r2SCAN+rVV10 gives a C atom (in C6H18N3Ti; bonded to 3 H and N; one of 6 alike) of reacted Ti(NMe2)4 (split into C6H18N3Ti (on N and Si) and C2H6N (on Si)) on pristine (0001) facet of β-phase Si3N4 (coverage 0.67 per nm²) (remark: the surface is metastable, as it has a lower form; other products may be lower) a shortest bond length C-H of 1.08 Å, a longest bond length C-H of 1.09 Å, a bond length C-N of 1.49 Å and a height above the adsorbate-free surface's top heavy atom of 2.3 Å. r2SCAN+rVV10 gives a C atom (in C9H17N2Zr; bonded to 3 H and N; one of 4 alike) of the adsorbed product of the step ZrCp(NMe2)3 → Zr(C5H5)(NMe2)2* + NMe2* on clean TiN(100) slab (coverage 0.86 per nm²) (remark: the program warned about the relaxation's electronic state; the product may have lower forms) a shortest bond length C-H of 1.08 Å, a longest bond length C-H of 1.10 Å, a bond length C-N of 1.46 Å and a height above the adsorbate-free surface's top heavy atom of 2.9 Å. r2SCAN+rVV10 gives a C atom (bonded to 3 H and C; one of 3 alike) of intact adsorbed tBuNH2 on bare Mo(110) (coverage 0.89 per nm²) a shortest bond length C-H of 1.09 Å, a longest bond length C-H of 1.10 Å, a bond length C-C of 1.52 Å and a height above the adsorbate-free surface's top heavy atom of 3.3 Å. r2SCAN+rVV10 predicts that a C atom (bonded to 3 H and C; C-C 1.48 Å) of intact adsorbed acetylacetone (enol) on AlN(0001), with three F for every four top Al atoms (coverage 1.00 per nm²) (remark: the slab has an unscreened polarization field; a bond of the surface opens) has a shortest bond length C-H of 1.08 Å, a longest bond length C-H of 1.09 Å and a height above the adsorbate-free surface's top heavy atom of 2.3 Å. r2SCAN+rVV10 predicts that a C atom (bonded to 3 H and N; C-N 1.45 Å; one of 7 alike) of intact adsorbed Zr(NMe2)4 on bare monoclinic ZrO2(-111) (coverage 0.75 per nm²) (remark: at best metastable, as a reacted form is lower) has a shortest bond length C-H of 1.09 Å, a longest bond length C-H of 1.10 Å and a height above the adsorbate-free surface's top heavy atom of 4.1 Å. r2SCAN+rVV10 gives a C atom (in C4H10Ga; bonded to 3 H and C; 2.3 Å above the adsorbate-free surface's top heavy atom) of the adsorbed product of the step GaEt3 → GaEt2* + Et* on pristine (-111) facet of m-HfO2 (coverage 0.76 per nm²) (remark: the product may have lower forms) a shortest bond length C-H of 1.09 Å, a longest bond length C-H of 1.10 Å and a bond length C-C of 1.53 Å.